First-principles data

Crystal	System	Theory	Remark	C 1s XPS binding energy referred to the vacuum level of the surface before adsorption and calibrated to a single measured peak [eV]
α-cristobalite SiO2(101) with 4.9 single silanols per nm²	C atom (in C4H15HfN2O3Si; bonded to 3 H and N; C-N 1.47 Å; one of 3 alike) of the adsorbed product of the step Hf-O-H* + SiH(NMe2)3 → Hf-O-SiH(NMe2)2* + HNMe2 (earlier: HfCl4 binds at O-H and loses Cl as HCl, then H2O replaces the grafted group's Cl with OH, releasing HCl (three times)), coverage 0.61 per nm²	PBEsol ΔSCF on r²SCAN+rVV10 geometries	its lab check passed, but had no case like this; the product may have lower forms	291.67